Simulation summary

crystal & symmetry & method & mean distance from the As site to its 3 nearest neighbours [Å] \\
\hline
Cs$_2$Al$_2$As$_2$S & No. 12 & r²SCAN & 2.504 \\